clean TiN(100) surface, reaction ZrCl4 → ZrCl3* + Cl* at a full inhibitor layer of butanethiol (bound by BuSH → C4H9S* + ½ H2; 5.6 per nm²), less one molecule per cell,, 1.78 nm² cell, gas at 10 Pa | transition-state theory on optB88-vdW//r2SCAN+rVV10 (remark: not checked against measurements; an unconfirmed saddle; its electronic state is in doubt; the inhibitors move aside, over an unknown barrier; the reference layer relaxed to a lower form; with estimated vibrations) | log10 of the rate constant of the reaction from the adsorbed state in s⁻¹ (250 °C) -1.3
SiI<sub>2</sub>OCH(CH<sub>2</sub>N(CH<sub>3</sub>)<sub>2</sub>)(CH<sub>3</sub>)* → SiIOCH(CH<sub>2</sub>N(CH<sub>3</sub>)<sub>2</sub>)(CH<sub>3</sub>)* + I* on the Ni-terminated δ-Ni<sub>2</sub>Si(100) surface (b < a < c) | optB88-vdW//rev-vdW-DF2 (remark: the same calculation in rev-vdW-DF2 missed its lab check) | activation barrier from the adsorbed reactant 0.12 eV
unsupported (111) nanosheet of 5 cation layers taken from the cubic P-43m polymorph of HfO<sub>2</sub>, at +3% biaxial strain, bare, held to its symmetry | r2SCAN+rVV10 (remark: not checked against measurements; keeps its phase only while its symmetry is held) | mean bond length of O bound to 3 cations (at the polarization's positive face) 2.19 Å | mean Bader charge of O bound to 3 cations (at the polarization's positive face) -1.34 e | mean bond length of O bound to 4 cations (at the polarization's positive face) 2.23 Å | mean Bader charge of O bound to 4 cations (at the polarization's positive face) -1.35 e
diamond (C), B interstitial, charge +1, Cs but nearly C2v symmetry, local vibrational mode: the 2nd highest of 2 | DFT (r2SCAN) (remark: the structure may be metastable in r2SCAN) | share of the mode's kinetic energy (on the defect's B) 0.43 | share of the mode's kinetic energy (on a C 1.44 Å from the defect's B) 0.35 | share of the mode's kinetic energy (on a C 1.47 Å from the defect's B) 0.16 | share of the mode's kinetic energy (on a C 1.32 Å from the defect's B) 0.02 | angle of the motion from a ⟨110⟩ direction (for the defect's B) 6 degrees
the reaction CH3CHCH* → CH3CCH* + H* on Al-terminated Al3Ta(110) | harmonic transition-state theory on RPBE//rev-vdW-DF2 | log10 of the forward rate constant in s⁻¹ (200 °C) -1.9 | log10 of the forward rate constant in s⁻¹ (300 °C) 0.5 | log10 of the forward rate constant in s⁻¹ (400 °C) 2.2 | log10 of the backward rate constant in s⁻¹ (300 °C, per site at unit coverages) 7.3
intralayer Cu interstitial in free-standing monolayer InSe | r2SCAN+rVV10 + spin-orbit coupling (remark: a shallow level, mostly set by the cell's size; depends on the cell's size; the same atoms are lower as another defect; such values missed their lab check) | transition level above valence band (+1/0) 1.66 eV | transition level below conduction band (+1/0) 0.39 eV | transition level relative to the vacuum level (+1/0) -4.58 eV
NH<sub>3</sub> adsorbate on the Co/Si-terminated CoSi(100) facet | detailed balance with unit sticking on RPBE//rev-vdW-DF2 (remark: the same calculation in rev-vdW-DF2 missed its lab check on binding energies) | log10 of the desorption rate constant in s⁻¹ (200 °C) 8.6 | log10 of the desorption rate constant in s⁻¹ (300 °C) 9.8 | log10 of the desorption rate constant in s⁻¹ (400 °C) 10.6
gas-phase dissociative electron attachment e⁻ + MnMe(CO)3 → Mn(CO)3 + CH3⁻ | ωB97M-V//ωB97X-D3(BJ) (remark: not checked against measurements; the double hybrid and the other functionals disagree; a ground state's spin is unsure) | thermochemical threshold energy at 0 K 2.07 eV
the gas-phase reaction W(CF3)Cl5 → WCl5 + CF3 | a collision-limit estimate on r2SCAN-D4//PBE0-D3(BJ) (remark: not checked against measurements; spin-orbit coupling is treated only roughly) | log10 of an upper bound on the high-pressure rate constant in s⁻¹ (200 °C) 8.7 | log10 of an upper bound on the high-pressure rate constant in s⁻¹ (300 °C) 10.5 | log10 of an upper bound on the high-pressure rate constant in s⁻¹ (400 °C) 11.8
oxygen vacancy near the a-HfO<sub>2</sub>/a-InGaZnO<sub>4</sub> interface, 5.2 Å into the amorphous InGaZnO4 from interface 2, at a site bonded to 1 Ga + 2 In | TASK (remark: one site in one model; the glass itself may hold the carrier; includes a wider rearrangement of the stack; not converged with the cell's size; a lower structure may be missing; the same calculation in HSE06 missed its lab check) | transition level above valence band of amorphous InGaZnO4 (+2/0) 1.90 eV
strontium-doped HfO<sub>2</sub> in the polar Pca2_1 phase, Sr on 9.38% of cation sites with compensating V_O on 4.69% of O sites, stress-free, one quasi-random Hf29Sr3O61 cell | r2SCAN+rVV10 (remark: the polar phase is strongly distorted) | volume per cation site 34.09 Å³ | mean polar displacement of the anions from their fluorite sites 0.202 Å
gas-phase reaction Hf(vinyl)Cl3 → HfCl3 + vinyl | a collision-limit estimate on CCSD(T)//PBE0-D3(BJ) (remark: not checked against measurements) | log10 of an upper bound on the high-pressure rate constant in s⁻¹ (200 °C) -20.7 | log10 of an upper bound on the high-pressure rate constant in s⁻¹ (300 °C) -13.9 | log10 of an upper bound on the high-pressure rate constant in s⁻¹ (400 °C) -9.1